r2SCAN run on IrAu3 [Pm-3m, no. 221] (remark: doubtful) finished: density of states within about 0.2 eV of the Fermi level = 0.817 states/eV per atom
PBEsol run on CaPt3P [P4mm, no. 99] (remark: without LO-TO splitting) finished: highest zone-center phonon frequency = 459 cm-1
HSE06+D3 run on orthorhombic silicon disulfide, +3% uniaxial strain parallel to [100] finished: calculated smallest direct gap = 4.470 eV
PET-MAD-S 1.6 (machine-learned potential) run on PdZr2 [I4/mcm] finished: lowest optical phonon at the zone centre (negative if imaginary) = 94.07 cm⁻¹
LDA (VWN) run on InGaSSe [R3m] finished: hole mass (harmonic mean over directions) = 0.320 m_e
r2SCAN-L run on BaCaLi2P2 [P-3m1, no. 164] finished: formation energy = -1.11 eV/atom
PET-OMat-S (machine-learned potential) run on SrPd2P2 [P4/mmm, no. 123] finished: lowest optical phonon at the zone centre (negative if imaginary) = 104.8 cm⁻¹
PBEsol run on Ba2NiCuAs2 [P-6m2, no. 187] (remark: doubtful) finished: Drude plasma energy (along c) = 0.377 eV